Computed values

Compound, Space group, Method, Mean electron effective mass [electron masses]
powellite (CaMoO4), -, hybrid DFT (HSE06), 2.36
C5H4Cl2OS2, C2/c, r²SCAN+D3(BJ)-ATM, 1.77